orthorhombic Tm2InTe (Cmcm, no. 63) | r2SCAN+rVV10 | formation energy: -1.04 eV per atom
tetragonal Ba2Nb2O5N (P4/mmm, no. 123) | r2SCAN meta-GGA | net magnetic moment μ: 0.00 μB per atom
CaBe2Ge2-type NdIr2Si2 | r2SCAN meta-GGA | average volume per atom: 17.2 Å3/atom
tetragonal Mg5Zn3O8 (P4/mmm, no. 123) | r2SCAN meta-GGA | r2SCAN full-QHA average linear CTE at 300 K: 11.9 ppm/K | fraction of the positive contribution to thermal expansion canceled by modes with negative Grüneisen parameters at 300 K (r2SCAN): 0.00 %